Relaxed structures from a DFT study of Zn on Hf's site near the interface of amorphous HfO2 on amorphous InGa3Zn2O8

They can include metastable forms and reference structures, such as a clean host or a free molecule. Learned potentials proposed many of the starting structures, and made any amorphous part.

A periodic cell (Ga30Hf39In10O160Zn21, charge +1, net moment 1 μB), relaxed in r2SCAN:
260
Lattice="11 0 0 0 11 0 0 0 25.96" pbc="T T T"
Ga 0.91 4.834 0.147
O 0.604 1.258 0.372
Ga 1.802 9.263 0.549
O 4.509 5.692 0.729
O 0.636 7.848 0.65
O 4.29 10.946 0.668
O 10.214 5.763 0.87
O 3.476 8.418 0.913
Zn 4.739 1.851 1.019
In 9.697 2.415 1.104
O 7.636 9.904 1.347
O 7.205 5.834 1.631
Zn 7.248 0.803 1.747
O 1.805 5.443 1.677
Zn 7.085 7.921 1.808
In 9.732 9.8 1.846
O 0.964 10.259 1.908
Ga 1.362 1.23 2.124
O 6.211 2.584 2.129
Zn 5.706 4.553 2.058
Ga 4.488 9.739 2.114
O 3.12 1.972 2.178
Ga 0.456 6.727 2.215
O 9.092 7.752 2.316
O 0.548 2.965 2.382
O 9.292 0.832 2.476
Ga 8.87 5.543 2.522
In 3.431 6.728 2.473
O 8.857 3.668 2.579
Zn 2.623 3.789 2.705
O 5.222 8.038 2.856
O 5.73 0.028 3.012
O 1.648 7.818 3.102
O 4.231 4.874 3.365
O 10.558 5.736 3.512
O 3.29 10.121 3.459
Zn 4.001 0.959 3.729
Zn 7.511 2.812 3.653
Ga 1.45 9.612 3.731
Ga 0.156 4.024 3.876
O 1.145 0.703 4.042
O 10.267 9.629 3.999
O 8.121 6.041 4.247
In 10.058 0.782 4.514
O 1.888 4.249 4.546
In 9.052 7.919 4.487
Ga 6.726 10.63 4.491
Ga 5.434 7.86 4.714
O 7.092 8.863 4.677
O 7.988 0.978 4.931
O 3.439 6.884 4.859
O 10.239 2.942 5.045
O 6.559 3.551 5.099
Ga 3.454 5.033 5.162
O 3.647 1.957 5.269
Ga 7.192 5.177 5.543
O 1.59 9.275 5.584
O 5.868 6.418 5.725
O 5.848 0.236 5.986
In 1.868 1.224 6.021
Ga 2.745 8.003 6.137
Zn 5.027 2.886 6.187
O 4.56 8.68 6.332
O 9.728 7.878 6.448
O 10.802 0.315 6.546
Zn 10.999 9.302 6.694
Ga 7.434 1.116 6.774
Ga 10.433 3.397 6.815
O 4.047 4.522 6.847
Ga 4.72 10.367 7.121
O 1.036 2.633 7.329
O 10.532 5.14 7.318
O 7.935 5.188 7.255
Zn 5.656 7.228 7.421
O 3.007 10.998 7.384
O 6.295 2.332 7.58
O 9.068 2.311 7.564
Ga 9.114 6.61 7.631
O 2.026 7.426 7.725
O 8.303 10.754 7.767
Ga 9.918 0.626 8.206
O 7.4 7.649 8.235
Zn 0.92 5.88 8.314
O 5.766 10.41 8.614
In 7.688 3.62 8.678
O 0.375 9.838 8.66
Ga 4.202 4.686 8.791
Ga 7.436 9.429 8.85
O 4.54 6.664 8.889
Ga 2.182 10.352 8.908
Zn 1.756 2.692 9.034
Zn 5.456 1.554 9.185
O 3.76 2.895 9.163
O 10.204 6.917 9.216
Ga 2.843 7.401 9.467
O 6.015 4.643 9.597
O 2.363 5.488 9.64
O 3.451 9.189 9.569
O 1.942 0.798 9.971
O 9.899 1.03 10.031
Ga 10.712 8.714 10.026
O 7.161 2.088 10.103
O 8.942 9.357 10.12
In 6.326 6.664 10.202
O 8.868 4.19 10.446
O 6.419 8.86 10.484
O 1.327 7.866 10.621
Ga 9.558 5.9 10.692
Ga 4.852 9.911 10.667
O 4.826 0.731 10.779
O 1.147 3.172 10.786
Ga 8.309 0.987 11.021
Zn 0.475 0.498 11.139
In 3.305 2.03 11.212
O 8.152 6.893 11.191
Zn 7.206 3.532 11.546
Ga 1.847 4.826 11.467
O 3.557 4.053 11.736
O 10.957 5.348 11.739
Ga 7.949 8.859 11.674
O 5.055 6.726 11.863
O 0.082 9.649 11.869
In 10.262 3.212 12.07
O 7.704 10.737 12.219
O 4.486 9.4 12.379
O 8.346 2.169 12.514
Ga 1.139 8.092 12.513
Ga 4.742 5.112 12.556
O 10.98 1.357 12.814
O 2.829 0.984 12.944
O 2.104 6.37 12.865
O 6.301 4.252 13.006
Zn 5.676 8.105 13.174
O 1.278 3.778 13.353
O 10.595 7.445 13.431
O 7.572 8.297 13.353
Zn 10.39 10.483 13.468
Zn 3.468 10.266 13.649
O 9.714 4.24 13.922
Hf 0.253 5.567 13.934
Hf 7.433 0.88 14.089
Hf 1.568 1.976 14.11
O 2.104 8.682 14.08
O 4.33 5.308 14.413
Zn 8.929 7.542 14.478
O 5.753 2.116 14.682
Hf 3.177 6.985 14.732
O 8.959 10.779 14.735
O 4.919 8.017 14.967
O 0.6 10.933 15.017
Hf 5.795 4.1 15.061
O 6.128 10.69 15.256
O 8.45 2.237 15.384
O 1.673 5.721 15.428
O 3.056 2.506 15.479
O 3.346 10.633 15.556
O 10.078 6.021 15.69
O 0.427 2.316 15.774
O 7.367 5.14 15.751
Hf 9.16 4.165 15.914
O 7.941 8.054 16.046
Hf 9.97 0.977 16.1
Hf 4.616 1.087 16.079
Hf 1.569 9.57 16.16
Hf 6.145 8.939 16.4
O 2.723 7.772 16.611
O 0.029 8.196 16.652
O 5.404 3.945 17.026
Hf 1.883 3.122 17.131
O 10.978 4.184 17.11
Hf 0.7 6.311 17.142
O 10.189 10.483 17.406
O 5.483 7.202 17.542
O 5.926 1.21 17.618
Hf 9.15 8.627 17.597
O 9.563 1.859 17.924
O 3.512 1.958 17.886
Hf 6.893 5.714 17.855
O 7.53 9.839 17.854
O 2.1 10.24 17.911
O 8.496 4.322 17.958
O 4.966 9.691 17.992
O 2.19 4.924 18.057
Hf 3.701 8.076 18.444
O 8.257 7.031 18.541
O 1.086 2.008 18.598
Hf 5.298 2.855 18.773
Hf 10.19 3.667 18.929
O 1.638 7.571 18.943
O 10.746 5.804 18.959
Hf 6.376 10.908 19.232
Hf 10.001 0.326 19.265
Hf 2.648 0.618 19.299
O 6.075 4.813 19.438
O 10.183 8.887 19.42
O 3.822 6.489 19.726
O 6.905 2.07 19.798
O 4.612 0.907 20.003
Hf 1.718 5.684 19.98
Zn 9.596 6.968 20.093
O 3.203 9.44 20.101
O 8.299 10.83 20.218
O 0.759 10.981 20.238
O 4.237 3.404 20.441
O 0.724 3.921 20.411
O 9.785 2.102 20.478
Hf 1.021 8.87 20.501
O 9.059 4.52 20.817
O 6.163 9.615 20.91
Hf 4.733 5.268 21.143
O 2.388 1.655 21.168
O 0.527 6.962 21.246
Hf 7.54 3.034 21.397
Hf 0.536 2.213 21.519
O 8.318 7.501 21.464
O 2.67 5.56 21.769
Hf 8.184 9.507 21.799
O 9.655 5.09 21.853
Hf 4.363 9.056 21.854
O 10.336 9.508 21.918
Hf 4.191 1.974 22.019
O 6.729 4.827 21.977
O 5.279 7.129 22.013
O 2.329 8.52 22.223
O 4.249 10.935 22.532
O 6.233 2.042 22.562
O 4.288 3.933 22.9
Hf 7.088 6.69 22.854
Hf 1.662 6.8 23.043
O 8.646 2.747 23.079
O 0.468 0.86 23.227
O 0.438 3.357 23.155
O 7.197 8.646 23.482
O 8.689 10.65 23.499
Hf 10.679 10.106 23.755
O 0.272 8.145 23.931
O 3.189 1.663 24.037
Hf 9.667 4.255 24.01
O 4.343 8.883 24.029
O 8.667 6.169 24.285
O 3.152 6.338 24.395
Hf 7.082 2.124 24.515
O 0.344 5.72 24.452
O 5.84 5.905 24.474
Hf 3.921 10.8 24.578
O 6.062 0.255 24.704
Hf 1.284 2.104 24.668
Hf 4.136 4.455 24.784
O 1.924 10.221 24.958
Hf 7.495 9.909 25.164
O 8.127 3.75 25.316
Hf 10.161 7.276 25.333
O 5.417 2.974 25.427
Hf 4.654 7.413 25.386
O 10.719 3.429 25.547
O 2.341 3.773 25.454
O 9.569 9.285 25.538
Zn 7.246 5.396 25.74
O 8.21 1.12 25.889
O 6.391 8.254 25.925

A periodic cell (Ga30Hf39In10O160Zn21, charge -2), relaxed in r2SCAN:
260
Lattice="11 0 0 0 11 0 0 0 25.96" pbc="T T T"
Ga 0.914 4.881 0.164
O 0.729 1.267 0.347
O 5.817 8.822 0.35
Ga 1.76 9.268 0.46
O 4.167 0.05 0.636
O 0.569 7.878 0.645
O 4.513 5.705 0.709
O 10.159 5.731 0.834
O 3.342 8.358 0.879
Zn 4.787 1.875 0.992
In 9.761 2.409 1.106
O 7.858 9.785 1.388
Zn 7.189 7.882 1.589
Zn 7.375 0.71 1.697
O 1.765 5.472 1.713
O 7.236 5.871 1.723
Ga 4.657 9.636 1.848
In 9.906 9.774 1.86
O 1.061 10.27 1.915
Zn 5.707 4.615 2.024
Ga 1.458 1.226 2.091
O 6.154 2.668 2.141
O 3.171 2.018 2.189
Ga 0.336 6.825 2.251
O 0.577 2.914 2.382
O 9.478 7.7 2.449
O 9.383 0.815 2.465
In 3.378 6.758 2.462
O 8.861 3.629 2.573
Ga 8.919 5.495 2.552
Zn 2.655 3.825 2.662
O 5.88 0.011 2.873
O 5.181 7.942 2.861
O 1.62 7.828 3.151
O 3.481 10.076 3.325
O 4.223 4.906 3.361
O 10.616 5.628 3.519
Zn 4.107 0.913 3.615
Zn 7.469 2.796 3.593
Ga 1.674 9.636 3.693
Ga 0.229 3.965 3.876
O 1.246 0.671 4.034
O 10.232 9.688 4.125
O 8.202 6.037 4.293
Ga 6.787 10.605 4.408
In 10.113 0.791 4.489
In 9.066 7.945 4.511
O 1.948 4.098 4.588
Ga 5.446 7.839 4.667
O 7.1 8.836 4.665
O 8.021 0.968 4.902
O 3.373 6.828 4.911
O 10.292 2.904 5.05
O 6.62 3.538 5.112
O 3.773 1.847 5.225
Ga 3.468 4.998 5.152
Ga 7.217 5.179 5.533
O 1.688 9.319 5.569
O 5.863 6.396 5.699
O 5.901 0.17 5.927
In 1.946 1.267 5.973
Zn 5.076 2.866 6.138
Ga 2.746 7.979 6.157
O 4.567 8.653 6.323
O 9.765 7.879 6.471
Zn 0.006 9.356 6.548
O 10.858 0.351 6.556
Ga 7.452 1.071 6.724
Ga 10.477 3.369 6.811
O 4.078 4.469 6.84
Ga 4.739 10.358 7.064
O 1.118 2.668 7.296
O 10.54 5.116 7.322
O 7.935 5.191 7.265
O 3.046 0.022 7.386
Zn 5.655 7.221 7.389
O 6.322 2.283 7.552
O 9.111 2.301 7.57
Ga 9.131 6.599 7.622
O 2.015 7.428 7.747
O 8.326 10.732 7.746
Ga 9.941 0.593 8.198
O 7.39 7.644 8.223
Zn 0.922 5.867 8.317
In 7.704 3.585 8.647
O 0.375 9.833 8.642
O 5.774 10.407 8.572
Ga 4.221 4.653 8.768
Ga 7.429 9.423 8.833
O 4.539 6.64 8.865
Ga 2.188 10.334 8.872
Zn 1.778 2.657 9.022
Zn 5.462 1.507 9.157
O 3.783 2.867 9.172
O 10.201 6.9 9.215
Ga 2.844 7.381 9.477
O 6.028 4.619 9.574
O 2.366 5.471 9.637
O 3.451 9.172 9.568
O 1.955 0.77 9.96
O 9.895 0.997 10.024
Ga 10.713 8.704 10.001
O 7.165 2.053 10.072
O 8.93 9.329 10.108
In 6.316 6.649 10.176
O 8.86 4.17 10.431
O 6.398 8.853 10.475
O 1.321 7.859 10.62
Ga 9.547 5.881 10.684
Ga 4.829 9.89 10.693
O 4.833 0.71 10.777
O 1.136 3.147 10.753
Ga 8.305 0.958 11.015
Zn 0.483 0.471 11.12
In 3.309 2.01 11.22
O 8.135 6.872 11.17
Zn 7.178 3.504 11.508
Ga 1.831 4.793 11.459
O 3.544 4.038 11.731
O 10.96 5.339 11.705
Ga 7.933 8.834 11.669
O 5.038 6.721 11.833
O 0.061 9.628 11.867
In 10.236 3.197 12.053
O 7.696 10.703 12.205
O 4.447 9.396 12.402
O 8.305 2.145 12.496
Ga 1.108 8.069 12.521
Ga 4.713 5.118 12.557
O 10.942 1.335 12.766
O 2.786 0.967 12.934
O 2.093 6.36 12.859
O 6.261 4.219 12.954
Zn 5.647 8.09 13.181
O 1.256 3.745 13.31
O 7.549 8.254 13.344
O 10.554 7.406 13.419
Zn 10.369 10.489 13.457
Zn 3.42 10.243 13.697
O 9.675 4.243 13.852
Hf 0.244 5.532 13.919
Hf 7.387 0.865 14.092
Hf 1.51 1.937 14.117
O 2.043 8.67 14.096
O 4.344 5.323 14.411
Zn 8.893 7.474 14.493
O 5.674 2.094 14.675
O 8.936 10.758 14.716
Hf 3.147 6.988 14.758
O 0.624 0.001 14.986
Hf 5.82 4.09 15.037
O 4.89 8.031 14.966
O 6.104 10.677 15.243
O 8.367 2.2 15.357
O 1.67 5.672 15.405
O 2.924 2.434 15.529
O 7.398 5.118 15.648
O 3.297 10.621 15.585
O 0.215 2.428 15.66
O 10.103 5.931 15.676
Hf 9.208 4.077 15.907
Hf 9.931 0.956 16.094
Hf 4.585 1.063 16.119
O 7.944 8 16.067
Hf 1.448 9.571 16.232
Hf 6.162 8.932 16.411
O 2.661 7.757 16.608
O 10.99 8.104 16.647
O 5.418 3.964 16.991
Hf 0.693 6.229 17.15
Hf 1.802 3.049 17.187
O 10.956 4.129 17.21
O 10.429 10.434 17.301
O 5.466 7.226 17.507
O 5.967 1.241 17.596
Hf 9.171 8.568 17.659
O 8.437 4.302 17.822
Hf 6.874 5.714 17.785
O 7.616 9.873 17.803
O 9.502 1.786 17.908
O 3.539 1.958 17.913
O 2.228 10.074 17.939
O 2.197 4.878 18.04
O 5.017 9.73 17.961
Hf 3.659 8.138 18.434
O 1.094 1.7 18.463
O 8.245 6.996 18.55
Hf 5.333 2.879 18.775
O 10.732 5.81 18.944
Hf 10.012 3.661 19.037
O 1.609 7.559 18.975
Hf 10.147 0.271 19.222
Hf 6.475 10.971 19.231
Hf 2.743 0.52 19.326
O 6.063 4.861 19.384
O 10.183 9.007 19.387
O 3.797 6.509 19.678
O 6.971 2.159 19.79
O 4.709 0.933 19.988
Hf 1.7 5.668 19.969
O 3.296 9.452 20.099
Zn 9.364 6.499 20.218
O 8.368 10.856 20.183
O 0.778 3.846 20.276
O 0.876 10.899 20.265
O 9.931 1.991 20.44
O 4.29 3.427 20.448
Hf 0.923 8.806 20.543
O 8.984 4.519 20.586
O 6.202 9.662 20.865
O 2.468 1.65 21.115
Hf 4.717 5.325 21.125
Hf 7.624 3.242 21.346
O 0.44 6.852 21.285
O 8.287 7.566 21.418
Hf 0.618 2.206 21.496
O 2.66 5.562 21.745
Hf 4.403 9.069 21.834
Hf 8.209 9.553 21.777
O 10.349 9.515 21.899
Hf 4.277 2.017 22.026
O 6.663 4.912 21.974
O 5.271 7.165 21.97
O 2.317 8.481 22.167
O 4.334 10.965 22.512
O 6.27 2.117 22.574
O 4.288 3.991 22.914
Hf 7.129 6.727 22.854
O 8.699 2.792 23.017
Hf 1.628 6.788 23.049
O 0.521 3.413 23.098
O 0.507 0.915 23.215
O 7.1 8.7 23.447
O 8.729 10.614 23.515
O 8.906 6.047 23.77
Hf 10.777 10.121 23.763
O 0.252 8.141 23.89
O 3.248 1.674 24.013
Hf 9.754 4.232 23.979
O 4.303 8.888 23.978
O 3.155 6.36 24.39
Hf 7.115 2.151 24.496
O 0.396 5.726 24.497
O 5.922 6.061 24.534
Hf 4.022 10.816 24.561
Hf 1.36 2.134 24.651
O 6.167 0.234 24.763
Hf 4.169 4.491 24.808
O 1.935 10.217 24.87
O 8.129 3.864 25.24
Hf 7.639 9.77 25.18
Hf 10.072 7.297 25.314
O 5.449 2.989 25.392
Hf 4.621 7.459 25.363
O 10.769 3.417 25.543
O 2.387 3.802 25.476
O 9.821 9.552 25.554
Zn 7.45 5.603 25.746
O 8.111 7.616 25.691
O 8.257 1.222 25.949

A periodic cell (Ga30Hf39In10O160Zn21, charge -1, net moment 1 μB), relaxed in r2SCAN:
260
Lattice="11 0 0 0 11 0 0 0 25.96" pbc="T T T"
Ga 0.905 4.804 0.155
O 0.627 1.234 0.372
Ga 1.835 9.258 0.54
O 4.531 5.693 0.732
O 0.641 7.877 0.719
O 4.298 10.938 0.667
O 10.25 5.762 0.931
O 3.503 8.399 0.896
Zn 4.744 1.846 0.982
In 9.721 2.382 1.095
O 7.648 9.876 1.336
Zn 7.25 0.776 1.705
O 1.828 5.422 1.683
O 7.213 5.812 1.661
Zn 7.092 7.9 1.797
In 9.751 9.78 1.827
O 1.014 10.254 1.922
Zn 5.709 4.534 2.026
Ga 1.391 1.212 2.113
O 6.203 2.576 2.139
Ga 4.505 9.718 2.089
O 3.144 1.959 2.182
Ga 0.5 6.707 2.243
O 9.085 7.738 2.326
O 0.577 2.943 2.395
In 3.471 6.711 2.422
O 9.323 0.804 2.483
Ga 8.903 5.536 2.51
O 8.895 3.655 2.578
Zn 2.633 3.777 2.696
O 5.24 8.024 2.86
O 5.759 0.013 2.998
O 1.702 7.789 3.135
O 4.243 4.861 3.368
O 10.589 5.732 3.546
O 3.334 10.102 3.469
Zn 7.519 2.813 3.619
Zn 4.041 0.95 3.708
Ga 1.493 9.594 3.724
Ga 0.167 4.008 3.873
O 10.294 9.604 3.998
O 1.173 0.688 4.051
O 8.159 6.018 4.258
In 10.081 0.761 4.5
In 9.063 7.907 4.48
Ga 6.75 10.612 4.474
O 1.901 4.218 4.562
Ga 5.436 7.844 4.711
O 7.101 8.847 4.697
O 8.013 0.952 4.932
O 3.469 6.87 4.883
O 10.256 2.924 5.046
O 6.6 3.528 5.106
Ga 3.462 5.02 5.15
O 3.68 1.933 5.264
Ga 7.215 5.163 5.538
O 1.611 9.268 5.587
O 5.896 6.408 5.725
O 5.862 0.225 5.967
In 1.889 1.225 6.005
Ga 2.758 7.991 6.139
Zn 5.049 2.881 6.17
O 4.572 8.672 6.34
O 9.736 7.874 6.449
O 10.812 0.308 6.546
Zn 0.009 9.299 6.679
Ga 7.443 1.103 6.758
Ga 10.449 3.387 6.809
O 4.063 4.509 6.839
Ga 4.73 10.367 7.105
O 1.055 2.628 7.318
O 10.539 5.13 7.319
O 7.943 5.184 7.261
Zn 5.664 7.222 7.414
O 3.017 10.994 7.382
O 6.307 2.318 7.571
O 9.083 2.308 7.564
Ga 9.116 6.61 7.63
O 2.028 7.43 7.729
O 8.309 10.747 7.764
Ga 9.923 0.618 8.201
O 7.4 7.65 8.236
Zn 0.92 5.881 8.315
O 5.773 10.418 8.598
In 7.694 3.608 8.671
O 0.381 9.833 8.657
Ga 4.209 4.676 8.778
O 4.54 6.66 8.879
Ga 7.43 9.431 8.851
Ga 2.19 10.342 8.902
Zn 1.772 2.678 9.023
Zn 5.461 1.534 9.174
O 3.772 2.885 9.159
O 10.203 6.916 9.211
Ga 2.846 7.397 9.471
O 6.017 4.64 9.578
O 2.366 5.484 9.629
O 3.46 9.185 9.579
O 1.952 0.79 9.963
O 9.898 1.019 10.025
Ga 10.711 8.719 10.028
O 7.164 2.074 10.089
O 8.933 9.348 10.118
In 6.318 6.662 10.196
O 8.862 4.185 10.437
O 6.407 8.864 10.484
O 1.328 7.869 10.614
Ga 9.552 5.896 10.684
Ga 4.841 9.907 10.704
O 4.827 0.728 10.776
O 1.146 3.165 10.762
Ga 8.308 0.974 11.021
Zn 0.485 0.498 11.131
In 3.309 2.03 11.218
O 8.144 6.887 11.176
Zn 7.191 3.519 11.538
Ga 1.839 4.819 11.457
O 3.55 4.061 11.716
O 10.965 5.348 11.703
Ga 7.941 8.85 11.679
O 5.041 6.751 11.846
O 0.072 9.65 11.851
In 10.258 3.204 12.051
O 7.698 10.723 12.214
O 4.479 9.421 12.417
O 8.327 2.161 12.502
Ga 1.128 8.092 12.513
Ga 4.71 5.143 12.55
O 10.969 1.356 12.789
O 2.096 6.375 12.85
O 2.82 0.977 12.936
O 6.25 4.238 12.965
Zn 5.667 8.108 13.199
O 1.268 3.763 13.33
O 10.571 7.439 13.397
O 7.568 8.27 13.351
Zn 10.375 10.491 13.455
Zn 3.449 10.262 13.711
O 9.694 4.25 13.851
Hf 0.248 5.564 13.906
Hf 7.406 0.886 14.098
Hf 1.562 1.958 14.118
O 2.067 8.693 14.08
O 4.309 5.349 14.396
Zn 8.914 7.519 14.508
O 5.714 2.109 14.675
O 8.946 10.779 14.726
Hf 3.148 7.025 14.758
Hf 5.752 4.102 15.04
O 4.891 8.062 14.977
O 0.611 10.959 14.966
O 6.113 10.704 15.264
O 8.422 2.235 15.353
O 1.653 5.722 15.404
O 3.018 2.51 15.497
O 7.327 5.166 15.642
O 10.055 6.008 15.635
O 3.295 10.667 15.596
O 0.385 2.323 15.749
Hf 9.121 4.166 15.858
Hf 9.957 0.973 16.095
Hf 4.599 1.1 16.127
O 7.929 8.07 16.064
Hf 1.453 9.593 16.231
Hf 6.148 8.968 16.431
O 2.657 7.801 16.609
O 10.973 8.146 16.645
O 5.381 3.942 16.984
O 10.922 4.163 17.102
Hf 0.655 6.266 17.128
Hf 1.837 3.084 17.164
O 10.391 10.47 17.336
O 5.439 7.254 17.511
O 5.957 1.258 17.635
Hf 9.151 8.606 17.66
O 8.402 4.301 17.792
Hf 6.837 5.752 17.793
O 7.594 9.902 17.849
O 9.496 1.798 17.918
O 3.514 1.948 17.903
O 2.15 4.906 18.047
O 5 9.75 18.004
O 2.176 10.149 17.952
Hf 3.634 8.174 18.447
O 8.232 7.018 18.517
O 1.07 1.883 18.561
Hf 5.319 2.91 18.801
Hf 10.061 3.627 18.937
O 10.713 5.809 18.914
O 1.568 7.591 18.959
Hf 10.059 0.285 19.257
Hf 2.685 0.58 19.343
O 5.935 4.925 19.334
Hf 6.432 10.992 19.26
O 10.153 9.027 19.411
O 3.751 6.581 19.71
O 6.923 2.198 19.86
O 4.655 0.943 20.017
Hf 1.655 5.695 19.962
O 3.226 9.473 20.122
O 8.683 4.554 20.183
Zn 9.386 6.527 20.193
O 8.316 10.874 20.229
O 0.797 10.95 20.274
O 4.204 3.432 20.417
O 0.65 3.92 20.362
O 9.832 2.059 20.474
Hf 0.927 8.836 20.53
O 6.168 9.663 20.91
Hf 4.675 5.324 21.106
O 2.405 1.67 21.154
O 0.428 6.902 21.266
Hf 7.698 3.202 21.438
O 8.255 7.558 21.354
Hf 0.552 2.225 21.517
O 2.618 5.551 21.738
Hf 4.387 9.017 21.849
Hf 8.151 9.504 21.786
O 6.52 4.791 21.916
O 10.326 9.483 21.935
Hf 4.251 1.992 21.995
O 5.335 7.132 21.989
O 2.321 8.46 22.193
O 8.965 5.138 22.293
O 4.257 10.93 22.521
O 6.25 2.102 22.568
Hf 7.26 6.531 22.783
O 4.194 3.917 22.885
Hf 1.625 6.77 23.037
O 8.709 2.599 23.12
O 0.47 0.856 23.23
O 0.459 3.371 23.153
O 7.243 8.57 23.469
O 8.684 10.63 23.517
Hf 10.67 10.105 23.759
Hf 9.646 4.261 23.949
O 3.19 1.652 24.047
O 0.288 8.149 23.957
O 4.345 8.875 24.008
O 5.825 5.865 24.439
O 3.128 6.313 24.384
Hf 7.112 2.098 24.476
O 0.332 5.719 24.487
O 8.609 6.307 24.501
Hf 3.939 10.802 24.553
O 6.09 0.211 24.709
Hf 1.287 2.109 24.663
Hf 4.146 4.421 24.752
O 1.951 10.208 24.953
Hf 7.499 9.831 25.127
O 8.064 3.793 25.215
Hf 4.676 7.376 25.307
O 5.41 2.944 25.417
Hf 10.187 7.274 25.372
O 2.353 3.759 25.475
O 10.725 3.418 25.569
O 9.595 9.302 25.562
Zn 7.236 5.44 25.749
O 8.231 1.156 25.929
O 6.379 8.222 25.933
